crystal & system & theory & energy of mixing from GeSe and SnSe as such sheets [meV/atom] \\
\hline
SnGeSe2 & sheet & PET-OMat-S (machine-learned potential) & 4.862 \\